First-principles data

* C8H11N3O6S in P-1, #2: r²SCAN+rVV10 closest O–S contact distance 1.46 Å
* ZnNi2O4 in I41/amd, #141: r²SCAN+U closest Ni–O contact distance 1.89 Å, closest Zn–O contact distance 1.95 Å